Calculated properties

compound; system; method; remark; result
Ge dangling bond (backed by three Si) with added Cl near the interface of SiO2 on relaxed Si0.75Ge0.25(001); Si₀.₇₅Ge₀.₂₅ side of interface 2, d = 0.6 Å; HISS; "one site in one model; one charge is only metastable; a lower structure may be missing; the same calculation in HSE06 missed its lab check"; defect transition level (+2/0) above E_V of Si₀.₇₅Ge₀.₂₅ -1.02 eV
interstitial Ge near the interface of HfO2/SiO2 on Si0.75Ge0.25(001) strained to Si; 7.0 Å into the Si0.75Ge0.25 from interface 4, the lower (001) face of Si0.75Ge0.25 against SiO2, bonded to 2 Ge + 4 Si at charge +2, bonded to 3 Si at charge -2; HISS; "one site in one model; a metastable level in HSE06; the same calculation in HSE06 missed its lab check"; "defect transition level (+2/+1) above E_V of Si₀.₇₅Ge₀.₂₅ 0.65 eV; defect transition level (+1/0) above E_V of Si₀.₇₅Ge₀.₂₅ 0.22 eV"
Si vacancy close to the interface of a Si₀.₇₅Ge₀.₂₅ epilayer pseudomorphically strained to Si(001); Si₀.₇₅Ge₀.₂₅ side of interface 1, d = 3.4 Å; HISS; "one site in one model; a metastable level in HSE06; a nearby site is lower; a lower state of another sort isn't counted; the same calculation in HSE06 missed its lab check"; "defect transition level (0/-1) above E_V of Si₀.₇₅Ge₀.₂₅ 0.80 eV; defect transition level (-1/-2) above E_V of Si₀.₇₅Ge₀.₂₅ 0.43 eV"